Simulation summary

| Crystal | Space group | System | Theory | Remark | Result |
|---|---|---|---|---|---|
| GeSe2 | #72 | - | r²SCAN with spin–orbit coupling | The undoped crystal's own electrons and holes change the coefficient by 10 μV/K or more up to 10¹⁸ per cm³ at 900 K, and the second set's often at heavier doping and lower temperature too. Those values hang on the gap, and on giving electrons and holes the same relaxation time. r2SCAN usually makes a gap too narrow. HSE06 gives these bands a gap of 1.71 eV | undoped Seebeck coefficient at 600 K -491 μV K⁻¹; undoped Seebeck coefficient at 900 K -377 μV K⁻¹ |
| CuAlTe2 | I-42d | - | r²SCAN | - | Fröhlich α for holes 0.23; Fröhlich α for electrons 0.14 |
| ReO2F3 | #14 | - | HSE06 | - | optical permittivity ε_opt 2.66; refractive index n 1.63; birefringence 0.114; below-gap reflectance 0.057; clamped-ion polarisability 6.68 Å³ per formula unit |
| Pb2PdBr6 | #14 | hole-type charge carriers | r²SCAN with spin–orbit coupling | The undoped crystal's own electrons and holes change the coefficient by 10 μV/K or more up to 10¹⁸ per cm³ at 900 K, and the second set's often at heavier doping and lower temperature too. Those values hang on the gap, and on giving electrons and holes the same relaxation time. r2SCAN usually makes a gap too narrow. HSE06 gives these bands a gap of 2.34 eV | 300 K Seebeck coefficient when doped to 1e+18 carriers per cubic centimeter 701 μV K⁻¹; 300 K Seebeck coefficient when doped to 1e+19 carriers per cubic centimeter 502 μV K⁻¹; 300 K Seebeck coefficient when doped to 1e+20 carriers per cubic centimeter 303 μV K⁻¹; 300 K Seebeck coefficient when doped to 1e+21 carriers per cubic centimeter 100 μV K⁻¹ |